Within r2SCAN+rVV10, polar orthorhombic (Pca2_1) Hf$_{0.5}$Zr$_{0.5}$O$_2$, Al on 6.25% of cation sites, Ce on 3.12% of cation sites, compensating O vacancies on 1.56% of O sites (stress-free, one quasi-random Zr15Hf14Al2CeO63 cell, single domain, axis 1 the long one and 3 along the polarization as counted from fluorite) (remark: not checked against measurements) is found to have a stress-form piezoelectric constant (e33) of -1.74 C/m2, a stress-form piezoelectric constant (e31) of -1.51 C/m2, a stress-form piezoelectric constant (e32) of -1.63 C/m2, a stress-form piezoelectric constant (e15) of -0.22 C/m2 and a stress-form piezoelectric constant (e24) of 0.70 C/m2.